Ba₃B₂S₆ [C2/c] | r2SCAN+rVV10 | percent change in lattice parameter a per 1% change in volume: 0.33 | per cent change in b-axis length for a unit-cell volume change of 1 per cent: 0.30 | % change in c per 1% change in cell volume: 0.37
Mo₂Cu₃O₁₀ [P2₁/c] | DFT-r2SCAN | percent change in lattice parameter a per 1% change in volume: 0.63 | per cent change in b-axis length for a unit-cell volume change of 1 per cent: 0.26 | % change in c per 1% change in cell volume: 0.41
Ir₂LaO₆ [P-31m] | DFT-r2SCAN | percent change in lattice parameter a per 1% change in volume: 0.18 | % change in c per 1% change in cell volume: 0.65
FeSb₂F₈ [P-1] | r2SCAN+U+rVV10 | percent change in lattice parameter a per 1% change in volume: 0.41 | per cent change in b-axis length for a unit-cell volume change of 1 per cent: 0.98 | % change in c per 1% change in cell volume: -0.30
tetragonal FeMnAs | DFT-r2SCAN | percent change in lattice parameter a per 1% change in volume: 0.37 | % change in c per 1% change in cell volume: 0.25
CuAl3As2Se2 [P-4m2] | DFT-r2SCAN | percent change in lattice parameter a per 1% change in volume: 0.32 | % change in c per 1% change in cell volume: 0.35
stannite-type CdCu₂SiTe₄ | r2SCAN+rVV10 | percent change in lattice parameter a per 1% change in volume: 0.32 | % change in c per 1% change in cell volume: 0.36
GaSr₃Na₃P₄ [P6₃mc] | r2SCAN+rVV10 | percent change in lattice parameter a per 1% change in volume: 0.34 | % change in c per 1% change in cell volume: 0.31
β-PbO₂ [P4₂/mnm] | DFT-r2SCAN (remark: In frozen waves, with the same functional and other k-points, the mode nearest to the one at 19 cm⁻¹ lies at 35, so that frequency is doubtful) | percent change in lattice parameter a per 1% change in volume: 0.46 | % change in c per 1% change in cell volume: 0.07
ordered Cd₀.₂Zn₀.₈Se [R3m] | DFT-r2SCAN | percent change in lattice parameter a per 1% change in volume: 0.35 | % change in c per 1% change in cell volume: 0.30
cupromolybdite (Mo₂Cu₃O₉) | DFT-r2SCAN | percent change in lattice parameter a per 1% change in volume: 0.58 | per cent change in b-axis length for a unit-cell volume change of 1 per cent: 0.00 | % change in c per 1% change in cell volume: 0.42
IrBa₃O₆ [C2/m] | DFT-r2SCAN | percent change in lattice parameter a per 1% change in volume: 0.30 | per cent change in b-axis length for a unit-cell volume change of 1 per cent: 0.38 | % change in c per 1% change in cell volume: 0.24